First-principles data

r²SCAN+rVV10 gives CdMe2 adsorbed on bare Cu(111) (undissociated, 1.14 molecules/nm²) (remark: at best metastable, as a reacted form is lower in r2SCAN+rVV10) a d_min(Cd_ads-Cu_surf) of 2.76 angstrom and a maximum change in Cd–C bond length upon adsorption of 0.056 angstrom.